| Crystal | System | Theory | Remark | C_Q(¹⁷O) [MHz] | Asymmetry parameter η of the electric field gradient tensor |
|---|---|---|---|---|---|
| InGaZnO4 with an amorphous structure | O atom (bonded to 2 In and 1 Ga; 3.22 Å from the defect) at an O vacancy (charge +2; the missing O was bonded to 2 In and 1 Ga; nearest metals In at 2.3 Å, Ga at 2.9 Å, In at 3.0 Å, Ga at 3.7 Å and Ga at 3.8 Å) | DFT-r2SCAN | such values missed their lab check; a learned potential made the glass | 5.62 | 0.58 |